When a Li-on-Be substitution in ordered Rb$_{1.5}$Na$_{0.5}$BeF$_4$ (P$\bar{3}$m1, No. 164) (12.5% Li doping) is calculated with B3LYP, the computed largest energy gap near the Fermi level is 6.171 eV, the computed energy of the lowest unoccupied state relative to the highest occupied state is 2.478 eV, the total spin moment m$_s$ of the cell is 1 Bohr magnetons and the largest single-site spin moment (m$_{max}$) is 0.586 Bohr magnetons.
We ran r2SCAN50 on a Te-on-S substitution (next to 2 Hg, 1 Mg and 1 Zn) in ordered Mg$_{0.4}$Hg$_{0.4}$Zn$_{0.2}$S (Cm, No. 8) (1 out of 15) and found that its computed largest energy gap near the Fermi level is 4.446 eV and its computed energy of the lowest unoccupied state relative to the highest occupied state is 4.446 eV.
We ran HSE06+D3(BJ) on Po$_2$Bi$_2$Se (R$\bar{3}$m, No. 166) and found that its computed largest energy gap near the Fermi level is 0.346 eV and its computed energy of the lowest unoccupied state relative to the highest occupied state is 0.346 eV.
We ran HSE on Ag substituting for Mg in CaMgTi2O6 (R3) (1 in 4) and found that its computed largest energy gap near the Fermi level is 2.917 eV, its computed energy of the lowest unoccupied state relative to the highest occupied state is 1.175 eV, its total spin moment m$_s$ of the cell is 1 Bohr magnetons and its largest single-site spin moment (m$_{max}$) is 0.516 Bohr magnetons.
We ran HSE on In2Al2PAs3 (Pmm2) and found that its computed largest energy gap near the Fermi level is 1.680 eV and its computed energy of the lowest unoccupied state relative to the highest occupied state is 1.680 eV.
We ran HISS on Sc$_2$Zn$_3$O$_6$ (R3m, No. 160) and found that its computed largest energy gap near the Fermi level is 4.633 eV and its computed energy of the lowest unoccupied state relative to the highest occupied state is 4.633 eV.
When a Sn-on-Bi substitution (next to 2 S and 4 Te) in a sheet of Bi$_2$Sb$_4$S$_4$Te$_5$ (1 out of 4) is calculated with LDA, the computed largest energy gap near the Fermi level is 0.414 eV and the computed energy of the lowest unoccupied state relative to the highest occupied state is 0.000 eV.
We ran HISS on a Zr-on-Sc substitution in ScBr$_2$I (C2/m, No. 12) (1 out of 8) (remark: doubtful) and found that its computed largest energy gap near the Fermi level is 2.040 eV.